Calculated properties

[transition-state theory on HSE06-D3(BJ)//r2SCAN+rVV10] amorphous SiO2 surface with an OH density of 4.1 nm⁻², reaction [C2H3O2]* + Ru(dmbd)(CO)3 → [C2H3O2]Ru(dmbd)(CO)2* + CO (Ru(dmbd)(CO)3 = tricarbonyl(2,3-dimethylbutadiene)ruthenium) at a full inhibitor layer of acetic acid (bound by AcOH + OH* → C2H3O2* + H2O; 3.4 per nm²), supercell area 1.45 nm², p_gas = 10 Pa (remark: not checked against measurements; an unconfirmed saddle; one patch of a glass that a learned potential made; the slab has a lower form; with estimated vibrations): Arrhenius activation energy of the reaction from the adsorbed state (250 °C) = 1.76 eV, log10 of the rate constant of the reaction from the adsorbed state in s⁻¹ (250 °C) = -2.9, log10 of the reverse rate constant in s⁻¹ (250 °C) = 8.3, log10 of the reaction probability per collision (250 °C) = -14.8